Calculated properties

With r²SCAN, we obtain for a Zn atom (bonded to 4 O; 2.97 Å from the defect) at an O vacancy (charge +2; the missing O was bonded to 4 In; nearest metals In at 2.1 Å, In at 2.3 Å, In at 2.3 Å, In at 2.6 Å and Zn at 3.0 Å) in amorphous In-Zn oxide (In:Zn = 1:1) (remark: not checked against measurements; a learned potential made the glass; without the cell's charged background, about 0.2 eV higher per unit of positive charge; with the core hole its sign may differ) a ΔEB(Zn 1s, initial state) with respect to the pristine-film Zn average of -0.34 eV and a Zn 1s binding energy shift in the initial-state approximation, relative to the same atom without the defect of -0.09 eV. Calculations on a Zn atom (bonded to 4 O; to 5 O without the defect; 3.62 Å from the defect) at interstitial H (charge -1; as H on metal; nearest metals Zn at 1.6 Å, In at 2.1 Å, In at 3.1 Å, In at 3.6 Å and Zn at 3.6 Å) in amorphous In-Zn oxide (In:Zn = 2:1) with r²SCAN (remark: not checked against measurements; a learned potential made the glass; usually not the lowest form at this charge; without the cell's charged background, about 0.2 eV higher per unit of positive charge; with the core hole its sign may differ) yield a ΔEB(Zn 1s, initial state) with respect to the pristine-film Zn average of 0.01 eV and a Zn 1s binding energy shift in the initial-state approximation, relative to the same atom without the defect of 0.11 eV. With r²SCAN, we obtain for a Zn atom (bonded to 4 O; 3.86 Å from the defect) at interstitial H (charge -1; as a hydroxyl; nearest metals Zn at 2.5 Å, In at 2.9 Å, Ga at 3.3 Å, Ga at 3.4 Å and Zn at 3.6 Å) in low-density a-InGaZnO4 model with ρ = 4.75 g·cm⁻³ (remark: not checked against measurements; a learned potential made the glass; it may ionize in a larger cell; metals trap two of the electrons, and in HSE06 such forms are almost never as stable as charge +1; without the cell's charged background, about 0.2 eV higher per unit of positive charge; with the core hole its sign may differ) a ΔEB(Zn 1s, initial state) with respect to the pristine-film Zn average of -0.13 eV and a Zn 1s binding energy shift in the initial-state approximation, relative to the same atom without the defect of 0.04 eV. With r²SCAN, we obtain for a Zn atom (bonded to 4 O; 3.54 Å from the defect) at an O vacancy holding one H (charge +1; as H on metal; the missing O was bonded to 1 In, 1 Ga and 2 Zn; nearest metals Zn at 2.0 Å, Zn at 2.0 Å, In at 2.5 Å, Ga at 2.9 Å and Ga at 3.2 Å) in amorphous oxide with a metal composition of In:Ga:Zn = 3:1:2 (remark: not checked against measurements; a learned potential made the glass; without the cell's charged background, about 0.2 eV higher per unit of positive charge; with the core hole its sign may differ) a ΔEB(Zn 1s, initial state) with respect to the pristine-film Zn average of -0.42 eV and a Zn 1s binding energy shift in the initial-state approximation, relative to the same atom without the defect of -0.15 eV. With r²SCAN, we obtain for a Zn atom (bonded to 4 O; 3.03 Å from the defect) at interstitial H (charge -1; as a hydroxyl; nearest metals In at 2.5 Å, Zn at 2.5 Å, In at 2.9 Å, Zn at 3.0 Å and In at 3.2 Å) in amorphous In-Ga-Zn oxide (In:Ga:Zn = 2:2:1) (remark: not checked against measurements; a learned potential made the glass; metals trap two of the electrons, and in HSE06 such forms are almost never as stable as charge +1; includes a lasting rearrangement of the glass; without the cell's charged background, about 0.2 eV higher per unit of positive charge; with the core hole its sign may differ) a ΔEB(Zn 1s, initial state) with respect to the pristine-film Zn average of -0.30 eV and a Zn 1s binding energy shift in the initial-state approximation, relative to the same atom without the defect of -0.26 eV. With r²SCAN, we obtain for a Zn atom (bonded to 4 O; 2.38 Å from the defect) at interstitial H (charge -1; as a hydroxyl; nearest metals Zn at 2.2 Å, Zn at 2.4 Å, Zn at 2.4 Å, Zn at 2.4 Å and Zn at 2.4 Å) in amorphous indium-zinc oxide (1:3 In:Zn) (remark: not checked against measurements; a learned potential made the glass; it may ionize in a larger cell; metals trap two of the electrons, and in HSE06 such forms are almost never as stable as charge +1; without the cell's charged background, about 0.2 eV higher per unit of positive charge; with the core hole its sign may differ) a ΔEB(Zn 1s, initial state) with respect to the pristine-film Zn average of 0.06 eV and a Zn 1s binding energy shift in the initial-state approximation, relative to the same atom without the defect of 0.20 eV. With r²SCAN, we obtain for a Zn atom (bonded to 4 O; 2.85 Å from the defect) at an O vacancy holding one H (charge -1; as H on metal; the missing O was bonded to 1 In and 2 Zn; nearest metals Zn at 1.9 Å, Zn at 1.9 Å, In at 2.5 Å, Zn at 3.0 Å and Ga at 3.1 Å) in amorphous oxide with a metal composition of In:Ga:Zn = 1:1:4 (remark: not checked against measurements; a learned potential made the glass; metals trap two of the electrons, and in HSE06 such forms are almost never as stable as charge +1; includes a lasting rearrangement of the glass; without the cell's charged background, about 0.2 eV higher per unit of positive charge; with the core hole its sign may differ) a ΔEB(Zn 1s, initial state) with respect to the pristine-film Zn average of -0.05 eV and a Zn 1s binding energy shift in the initial-state approximation, relative to the same atom without the defect of -0.01 eV. Calculations on a Zn atom (bonded to 4 O; 3.23 Å from the defect) at interstitial H (charge -1; as a hydroxyl; nearest metals Zn at 2.4 Å, Ga at 2.4 Å, Zn at 2.6 Å, Ga at 2.9 Å and Zn at 3.2 Å) in amorphous In-Ga-Zn oxide (In:Ga:Zn = 1:3:6) with r²SCAN (remark: not checked against measurements; a learned potential made the glass; it may ionize in a larger cell; metals trap two of the electrons, and in HSE06 such forms are almost never as stable as charge +1; without the cell's charged background, about 0.2 eV higher per unit of positive charge; with the core hole its sign may differ) yield a ΔEB(Zn 1s, initial state) with respect to the pristine-film Zn average of -0.09 eV and a Zn 1s binding energy shift in the initial-state approximation, relative to the same atom without the defect of -0.21 eV.